DFT results

Task: estimate the DD-r2SCAN + one-dimensional multiphonon theory with HSE06 coupling result for N incorporated on the O sublattice complexed with an O monovacancy in β-gallium oxide (O sites: CN = 4 to Ga, d_avg = 2.01 Å, and CN = 3 to Ga, d_avg = 1.87 Å, M = 1 μB (q = 0), 0 μB (q = -1), metastable at q = 0) (remark: one charge is never the lowest (negative U); the host also self-traps holes; from an extrapolated curve; other routes probably dominate; such values missed their lab check badly, and real capture can be far faster).
Answer: direct nonradiative multiphonon hole capture cross section at room temperature, initial charge state -1 3.6e-21 cm²

Q: What does HISS + one-dimensional multiphonon theory with HSE06 coupling give for O incorporated on the Sb sublattice in gallium antimonide (net spin moment: 1 μB for charge 0, 0 μB for charge -1, metastable defect configuration for charge -1) (remark: one charge is never the lowest (negative U); such values missed their lab check badly, and real capture can be far faster)?
A: The σn (direct multiphonon, 300 K, q = 0) is 1.9e-13 cm².

Task: estimate the DD-r2SCAN + one-dimensional multiphonon theory with HSE06 coupling result for W incorporated on the Hf sublattice complexed with a H interstitial in monoclinic hafnium oxide [P21/c] (net spin moment: 2 μB for charge +1, 1 μB for charge 0, metastable defect configuration for charge +1) (remark: the carrier changes its orbital on the way; one vibration describes it poorly; the host also self-traps holes; such values missed their lab check badly, and real capture can be far faster).
Answer: direct nonradiative multiphonon hole capture cross section at room temperature, initial charge state 0 3.8e-18 cm²

Task: estimate the HSE06 + one-dimensional multiphonon theory result for Sb on Hf's site in HfZrO4 [Pc] (net spin 1 μB at charge 0 and 0 μB at charge -1) (remark: one charge is never the lowest (negative U); such values missed their lab check badly, and real capture can be far faster).
Answer: σn (direct multiphonon, 300 K, q = 0) 5.7e-21 cm², σn (direct multiphonon, 150 K, q = 0) 1.5e-21 cm², σn (direct multiphonon, 450 K, q = 0) 2.8e-20 cm², electron capture coefficient Cn at room temperature by direct multiphonon capture, initial charge state 0 4.9e-14 cm³/s and thermal activation energy of σn near 300 K, electron capture at q = 0 0.09 eV

Task: estimate the DD-r2SCAN + one-dimensional multiphonon theory with HSE06 coupling result for Cl on O's site in monoclinic ZrO2 [P21/c] (on the O site with 3 Zr neighbours at a mean 2.09 Å, net spin 0 μB at charge +3 and 1 μB at charge +2, in a metastable form at charge +2) (remark: it has rearranged away from the named sites; the same atoms are lower as another defect; one charge is never the lowest (negative U); one vibration describes it poorly; from an extrapolated curve; such values missed their lab check badly, and real capture can be far faster).
Answer: σn (direct multiphonon, 300 K, q = +3) 2.5e-15 cm²

Task: estimate the DD-r2SCAN + one-dimensional multiphonon theory with HSE06 coupling result for Cu incorporated on the B sublattice in zinc-blende boron nitride (total magnetization (μB): 3 for q = +1, 2 for q = 0) (remark: such values missed their lab check badly, and real capture can be far faster).
Answer: direct nonradiative multiphonon hole capture cross section at room temperature, initial charge state 0 1.1e-16 cm²

Task: estimate the HSE06 + one-dimensional multiphonon theory result for Pd incorporated on the Al sublattice in aluminum nitride (total magnetization (μB): 1 for q = -2, 0 for q = -3) (remark: the carrier changes its orbital on the way; such values missed their lab check badly, and real capture can be far faster).
Answer: σn (direct multiphonon, 300 K, q = -2) 1.5e-20 cm², σn (direct multiphonon, 150 K, q = -2) 4.7e-22 cm², σn (direct multiphonon, 450 K, q = -2) 8e-20 cm², electron capture coefficient Cn at room temperature by direct multiphonon capture, initial charge state -2 3.1e-13 cm³/s and thermal activation energy of σn near 300 K, electron capture at q = -2 0.12 eV

Task: estimate the HSE06 + one-dimensional multiphonon theory result for Li incorporated on the Ga sublattice complexed with Mg incorporated on the Ga sublattice in gallium nitride (total magnetization (μB): 1 for q = -2, 0 for q = -3) (remark: the pair isn't bound at some charges; such values missed their lab check badly, and real capture can be far faster).
Answer: σn (direct multiphonon, 300 K, q = -2) 4.2e-20 cm², σn (direct multiphonon, 150 K, q = -2) 4.2e-21 cm², σn (direct multiphonon, 450 K, q = -2) 1.3e-19 cm², electron capture coefficient Cn at room temperature by direct multiphonon capture, initial charge state -2 1.1e-12 cm³/s and thermal activation energy of σn near 300 K, electron capture at q = -2 0.08 eV

Task: estimate the DD-r2SCAN + one-dimensional multiphonon theory with HSE06 coupling result for a Ru interstitial in 4H-silicon carbide (net spin moment: 1 μB for charge +1, 0 μB for charge 0, metastable defect configuration for charge 0) (remark: one charge is never the lowest (negative U); a lower electronic state was found; near or past the s-wave limit, so it only shows fast capture; such values missed their lab check badly, and real capture can be far faster).
Answer: σn (direct multiphonon, 300 K, q = +1) 4.1e-14 cm²

Q: What does HSE06 + one-dimensional multiphonon theory give for Ru on Zn's site in wurtzite ZnO [P63mc] (net spin 1 μB at charge +3 and 0 μB at charge +2) (remark: other routes probably dominate; such values missed their lab check badly, and real capture can be far faster)?
A: The σn (direct multiphonon, 300 K, q = +3) is 3.2e-21 cm², the σn (direct multiphonon, 150 K, q = +3) is 2e-22 cm², the σn (direct multiphonon, 450 K, q = +3) is 3.9e-20 cm², the electron capture coefficient Cn at room temperature by direct multiphonon capture, initial charge state +3 is 7.5e-14 cm³/s and the thermal activation energy of σn near 300 K, electron capture at q = +3 is 0.15 eV.

Task: estimate the r2SCAN + one-dimensional multiphonon theory with HSE06 coupling result for Zn incorporated on the Ti sublattice in anatase titanium dioxide [I41/amd] (total magnetization (μB): 1 for q = -1, 0 for q = -2) (remark: one charge is never the lowest (negative U); the host also self-traps holes; from an extrapolated curve; such values missed their lab check badly, and real capture can be far faster).
Answer: direct nonradiative multiphonon hole capture cross section at room temperature, initial charge state -2 1.4e-15 cm²

Q: What does HISS + one-dimensional multiphonon theory with HSE06 coupling give for F on O's site in Si2N2O [Cmc21] (net spin 1 μB at charge 0 and 0 μB at charge -1, in a metastable form at charge -1) (remark: one charge is never the lowest (negative U); such values missed their lab check badly, and real capture can be far faster)?
A: The σn (direct multiphonon, 300 K, q = 0) is 7.4e-15 cm².

Q: What does r2SCAN + one-dimensional multiphonon theory with HSE06 coupling give for P incorporated on the Si sublattice complexed with a Ge monovacancy in zinc-blende Si0.5Ge0.5 (ordered alloy, total magnetic moment 1 μB for q = 0 and 0 μB for q = -1) (remark: the same atoms are lower as another defect; the carrier changes its orbital on the way; from an extrapolated curve; such values missed their lab check badly, and real capture can be far faster)?
A: The σn (direct multiphonon, 300 K, q = 0) is 1.7e-24 cm².

Q: What does r2SCAN + one-dimensional multiphonon theory with HSE06 coupling give for B incorporated on the Si sublattice complexed with Ge incorporated on the Si sublattice in low quartz (silica) (total magnetization (μB): 1 for q = 0, 0 for q = -1) (remark: from an extrapolated curve; other routes probably dominate; near or past the s-wave limit, so it only shows fast capture; such values missed their lab check badly, and real capture can be far faster)?
A: The direct nonradiative multiphonon hole capture cross section at room temperature, initial charge state -1 is 1.4e-13 cm².

Q: What does DD-r2SCAN + one-dimensional multiphonon theory with HSE06 coupling give for Te at a substitutional site complexed with a C interstitial in silicon (total magnetization (μB): 0 for q = +2, 1 for q = +1) (remark: the carrier changes its orbital on the way; such values missed their lab check badly, and real capture can be far faster)?
A: The direct nonradiative multiphonon hole capture cross section at room temperature, initial charge state +1 is 2.7e-20 cm².

Task: estimate the r2SCAN + one-dimensional multiphonon theory with HSE06 coupling result for a N interstitial in gallium arsenide (total magnetization (μB): 1 for q = 0, 0 for q = -1) (remark: such values missed their lab check badly, and real capture can be far faster).
Answer: σn (direct multiphonon, 300 K, q = 0) 1.7e-16 cm²

Q: What does HISS + one-dimensional multiphonon theory with HSE06 coupling give for an In-on-P antisite in indium phosphide (total magnetization (μB): 2 for q = +2, 3 for q = +1) (remark: the spin is unsure; such values missed their lab check badly, and real capture can be far faster)?
A: The direct nonradiative multiphonon hole capture cross section at room temperature, initial charge state +1 is 6.6e-15 cm².

Q: What does HSE06 + one-dimensional multiphonon theory give for Co incorporated on the Ti sublattice in antiferrodistortive strontium titanate (total magnetization (μB): 4 for q = -1, 3 for q = -2) (remark: a real capture probably passes through an excited state; depends on the cell's size; may include a distortion of the host itself; from an extrapolated curve; other routes probably dominate; such values missed their lab check badly, and real capture can be far faster)?
A: The direct nonradiative multiphonon hole capture cross section at room temperature, initial charge state -2 is 2.9e-16 cm², the direct nonradiative multiphonon hole capture cross section at T = 150 K, initial charge state -2 is 3.1e-16 cm², the direct nonradiative multiphonon hole capture cross section at T = 450 K, initial charge state -2 is 4e-16 cm², the hole capture coefficient Cp at room temperature by direct multiphonon capture, initial charge state -2 is 1.9e-09 cm³/s and the activation energy of the hole capture cross section near 300 K for charge state -2 is 0.01 eV.

Task: estimate the DD-r2SCAN + one-dimensional multiphonon theory with HSE06 coupling result for a vacancy of Zr in ZrSiO4 [I41/amd] (net spin 1 μB at charge -3 and 0 μB at charge -4) (remark: one charge is never the lowest (negative U); the carrier changes its orbital on the way; from an extrapolated curve; near or past the s-wave limit, so it only shows fast capture; such values missed their lab check badly, and real capture can be far faster).
Answer: direct nonradiative multiphonon hole capture cross section at room temperature, initial charge state -4 2e-14 cm²

Q: What does HISS + one-dimensional multiphonon theory with HSE06 coupling give for an As monovacancy in aluminum arsenide (total magnetization (μB): 0 for q = +1, 1 for q = 0) (remark: one charge is never the lowest (negative U); the carrier changes its orbital on the way; from an extrapolated curve; other routes probably dominate; such values missed their lab check badly, and real capture can be far faster)?
A: The σn (direct multiphonon, 300 K, q = +1) is 1.5e-17 cm².

Q: What does HISS + one-dimensional multiphonon theory with HSE06 coupling give for interstitial Al in α-Al2O3 [R-3c] (net spin 1 μB at charge +2 and 0 μB at charge +1) (remark: one charge is never the lowest (negative U); from an extrapolated curve; near or past the s-wave limit, so it only shows fast capture; such values missed their lab check badly, and real capture can be far faster)?
A: The σn (direct multiphonon, 300 K, q = +2) is 1.6e-12 cm².

Q: What does DD-r2SCAN + one-dimensional multiphonon theory with HSE06 coupling give for B incorporated on the Si sublattice complexed with a Si-on-N antisite in beta-silicon nitride (at the N site with 3 Si neighbors (average distance 1.73 Å), spin moment 0 μB in the +2 charge state and 1 μB in the +1 charge state) (remark: depends on where the coupling is taken; such values missed their lab check badly, and real capture can be far faster)?
A: The direct nonradiative multiphonon hole capture cross section at room temperature, initial charge state +1 is 7.3e-21 cm².

Task: estimate the DD-r2SCAN + one-dimensional multiphonon theory with HSE06 coupling result for Mg incorporated on the In sublattice in cubic indium oxide (6-fold O-coordinated In site, mean distance 2.19 Å, total magnetic moment 1 μB for q = 0 and 0 μB for q = -1, metastable configuration for q = -1) (remark: the same atoms are lower as another defect; the host also self-traps holes; from an extrapolated curve; near or past the s-wave limit, so it only shows fast capture; such values missed their lab check badly, and real capture can be far faster).
Answer: direct nonradiative multiphonon hole capture cross section at room temperature, initial charge state -1 1.4e-13 cm²

Task: estimate the HISS + one-dimensional multiphonon theory with HSE06 coupling result for Ga on Zn's site next to a vacancy of In in InGaZnO4 [P2/m] (with its cations ordered, on the In site with 6 O neighbours at a mean 2.19 Å, net spin 2 μB at charge +2 and 1 μB at charge +1) (remark: the same atoms are lower as another defect; such values missed their lab check badly, and real capture can be far faster).
Answer: direct nonradiative multiphonon hole capture cross section at room temperature, initial charge state +1 4.4e-18 cm²